Simulation summary

r2SCAN ΔSCF run on low-density non-crystalline InGaZnO4 (mass density 5.53 g/cm³), Ga atom (neighbours O at 1.82, 1.84 and 1.87 Å; H at 1.62 Å; nearest metal Ga at 3.06 Å; 1.62 Å from the defect) at an O vacancy holding two H (charge +2; as one H on metal and a hydroxyl; the missing O was bonded to 3 In and 1 Ga; nearest metals Ga at 1.9 Å, In at 2.3 Å, In at 2.4 Å, In at 2.6 Å and In at 3.5 Å) (remark: not checked against measurements; a learned potential made the glass; includes a lasting rearrangement of the glass; without the cell's charged background, about 0.2 eV higher per unit of positive charge) finished: Ga 2p BE shift vs. mean Ga BE of the defect-free film = 0.37 eV